Formula	Space group	Case	Theory	E_rel (reference: P21/m ordering, 50% unlike pairs) [meV per atom]
HfTiSe4	P2_1/m	P21/m order with 25% unlike pairs	SevenNet-0 (machine-learned potential)	-4.400